When the (001) surface of TiPd$_{2}$ [I4/mmm] (12.9 Å slab) is calculated with r2SCAN, the E$_{surf}$ is 1.79 J/m2.
We ran BEEF-vdW on the (10$\bar{1}$0) surface of LuCuAl [P$\bar{6}$2m] (6.0 Å slab) (remark: doubtful: it includes the strain energy of another functional's geometry) and found that its E$_{surf}$ is 1.58 J/m2.
We ran r2SCAN on the (110) surface of Sc$_{2}$NiGa [P4/mmm] (4.5 Å slab) and found that its E$_{surf}$ is 1.39 J/m2.
We ran LDA on the (010) surface of HfSnGe$_{2}$O$_{8}$ [Cmmm] (9.9 Å slab) (remark: doubtful: it includes the strain energy of another functional's geometry) and found that its E$_{surf}$ is 1.53 J/m2.